Simulation summary

α-cristobalite SiO2 (101) with silanol number α_OH = 4.9 nm⁻² (single silanols), adsorbed product of the step O-SiH3* + O3 → O-SiH2(OOOH)* (earlier: SiH3(NiPr2) binds at O-H and loses NiPr2 as HNiPr2), coverage 0.61 per nm²
functional: r2SCAN on r2SCAN+rVV10 geometries
remark: the product may have lower forms
ΔE_vac (adsorbate-covered minus adsorbate-free surface): 0.17 eV